Calculated properties

We ran DFT-PBEsol on FeB2 in Pmmn and found that its heat of formation is -0.33 eV per atom.

We ran DFT-r2SCAN on ScSbS3 in Pnma and found that its magnetic moment is 0.00 Bohr magnetons per atom.